Calculated properties

an O vacancy near the interface of orthorhombic Hf0.5Zr0.5O2(100) on amorphous Al2O3 (0.7 Å into the amorphous Al2O3 from interface 1, total charge +2, reaction: H in the O vacancy + H on a nearby anion → the vacancy + H2) was studied in HISS (remark: one path at one site in one model; the reactants have a lower arrangement; not checked against measurements), where its forward energy barrier equals 0.65 eV and its energy of reaction (final minus initial state) equals 0.39 eV.
gaseous ZnEt(OiPr)⁻ (doublet, anion of: ethyl(isopropoxo)zinc) was studied in ωB97X-D3(BJ) (remark: the ion is at best metastable), where its Zn–C distance (center to ligand) equals 2.036 angstrom, its distance between the zinc and oxygen atoms equals 1.907 angstrom and its ∠C–Zn–O equals 119 deg.
A N interstitial in c-Si (charge -1, atom: Si with 1 N at 1.64 Å and 3 Si at 2.31 to 2.34 Å, 1.6 Å from the defect) was studied in PBEsol ΔSCF on r2SCAN geometries (remark: such values missed their lab check; one k-point can split like atoms by about 0.3 eV; the frozen core may make Si's shifts 10 to 20% too large), where its Si 2p BE shift vs. pristine crystal equals -0.62 eV.
Within transition-state theory on optB88-vdW//r2SCAN+rVV10, the reaction NH3 → NH2* + H* on bare Ru(0001) (1.01 nm² cell, gas at 10 Pa) (remark: r2SCAN+rVV10 missed its lab check on sticking probabilities) is found to have an Arrhenius activation energy of the reaction from the adsorbed state at 250 °C of 1.09 eV, a log10 of the surface reaction rate constant relative to the adsorbed state, k in s⁻¹, T = 250 °C of 1.7, a decadic logarithm of the reverse reaction rate constant, k in s⁻¹, at 250 °C of 0.5 and a log10 of the probability of reaction per gas-surface collision at 250 °C of -3.8.
CH2N(a) → CH2(a) + N(a) on the Mo(321) facet was studied in optB88-vdW//rev-vdW-DF2 (remark: the same calculation in rev-vdW-DF2 missed its lab check), where its E_TS − E_IS, with the adsorbed reactant as initial state equals 0.66 eV.
Within LDA on rescaled PBEsol geometries, the step along [010] on the (100) surface of Rh (Fm-3m) (unreconstructed, one layer high, from the vicinal (501) surface with terraces 9.4 Å wide) (remark: such dipoles came out smaller than the few measured ones) is found to have a step dipole moment per repeat unit (positive when it reduces the work function) of 0.225 D.
Within r2SCAN + Boltzmann transport with a constant mean free path, B2 CaCd (Pm-3m) (r2SCAN structure) (remark: not checked against measurements) is found to have a [ρ(B) − ρ(0)]/ρ(0) (orbital, B ⊥ J, mean of three axes, Bλ = 100 T nm) of 1.7 %, a [ρ(B) − ρ(0)]/ρ(0) (orbital, B ⊥ J, mean of three axes, Bλ = 1000 T nm) of 30 %, an orbital magnetoresistance with field parallel to current (average of three axes, B times mean free path = 100 T nm) of 0.33 % and an orbital magnetoresistance with field parallel to current (average of three axes, B times mean free path = 1000 T nm) of 5.0 %.
Within HSE06, a Si dangling bond (backed by three C) near the interface of SiO2 on the polar faces of 4H-SiC (0.8 Å into the 4H-SiC from interface 1, the Si face, (0001), of 4H-SiC against SiO2, total charge 0, reaction: Si• + HCl → Si-Cl + H) (remark: one path at one site in one model; the released atom ends up bonded, not free; an end point may not be fully relaxed; the reactants have a lower arrangement; not checked against measurements) is found to have an E_IS − E(DB⁰) − E(HCl, gas) of 0.81 eV.
the aqueous cleavage of the Ga-O bond of Ga(OH)2(H2O)-OZn(OH)(H2O)2 (a cluster model of an oxide of In, Ga, Zn or Sn, such as IGZO or ITO) by water (extra explicit H2O: 3, medium: pure water, reaction: hydrolysis) was studied in PBE0-D3(BJ)/SMD//B3LYP-D4 (remark: this method missed its lab check; the change with temperature is unreliable; the metal has fewer neighbors than in many solids, so may react far more easily than its film; the metal may hold too few waters; ωB97M-V's barriers on metals are below measured ones; forms with a further bridge, which can be much lower, were left out), where its log10 of the reaction rate per bond in 1/s from the Eyring equation for pure water at 80 °C equals 5.4 and its log10 of the reaction rate per bond in 1/s from the Eyring equation for pure water at 160 °C equals 5.1.
Within PBE0-D3(BJ), the gas-phase reaction Zr(NMe2)2(OH)2 → Zr(NMe2)(OH)2 + NMe2 is found to have an interatomic distance from zirconium to the nitrogen atom of the leaving ligand in the reactant of 2.044 angstrom, a total WMBO to the leaving ligand of 0.93, a relaxed force constant of the bond that breaks of 286 N/m, a Σq_Bader over the atoms of the leaving ligand, reactant state of -0.59 e and a non-ZPE-corrected dissociation energy to fragments in their unrelaxed geometries of 380 kJ/mol.
Within DD-PBE0 on HSE06 geometries, interstitial W in α-Al2O3 (R-3c) (charge +1, spin 1/2, about Ci symmetry, nucleus: O with 4 Al at 1.86 to 2.22 Å and 1 W at 2.13 Å, 2.13 Å from the atom with the most spin, mean of 2 alike) is found to have an a_iso(¹⁷O) of -1.87 MHz, a ¹⁷O dipolar hyperfine coupling T (A∥ = a_iso + 2T) of -5.92 MHz, a nuclear quadrupole coupling constant of ¹⁷O of -1.43 MHz and a local spin population from Voronoi analysis of 0.048 electrons.
Within r2SCAN+rVV10, (O2)_S defect in isolated 1L 1T-HfS2 (remark: depends on the cell's size; one charge is never the lowest in HSE06 (negative U); such values missed their lab check) is found to have a (0/-1) acceptor level above the valence band of 1.66 eV, a (0/-1) acceptor level below the conduction band of -0.04 eV and a vacuum-referenced (0/-1) charge transition level of -5.04 eV.
Y on Hf's site in monoclinic HfO2 (P21/c) (charge +1, spin 1, about C1 symmetry, nucleus: O with 2 Hf at 2.14 to 2.17 Å and 1 Y at 2.36 Å, with the most spin) was studied in r2SCAN on HSE06 geometries (remark: a lower, rearranged state exists), where its nuclear quadrupole coupling constant of ¹⁷O equals -12.1 MHz and its local spin population from Voronoi analysis equals 0.683 electrons.
Within harmonic transition-state theory on RPBE//rev-vdW-DF2, IrI* dissociation to Ir* and I* on the Ir(111) surface is found to have a log10 k_f(200 °C) in s⁻¹ of 4.0, a log10 k_f(300 °C) in s⁻¹ of 5.4, a log10 k_f(400 °C) in s⁻¹ of 6.5 and a log10 k_b (s⁻¹ per site, unit coverages) at 300 °C of 10.7.
the reaction Al(dmap)Cl2* → AlCl2* + dmap* on Al-terminated θ-CuAl2(001) (dmap: 1-dimethylamino-2-propoxide) was studied in RPBE//rev-vdW-DF2 (remark: this method puts whole depositions too far uphill), where its ΔE_rxn (species adsorbed separately) equals 0.23 eV.
Within HSE06, As on Si's site next to interstitial F in α-quartz SiO2 (P3221) (charge +1, spin 1/2, about C1 symmetry, nucleus: F with 1 O at 1.93 Å, part of the defect and with the most spin) is found to have a local spin population from Voronoi analysis of 0.535 electrons, an integrated s spin density inside the atomic PAW sphere of 0.008 electrons and an integrated p spin density inside the atomic PAW sphere of 0.505 electrons.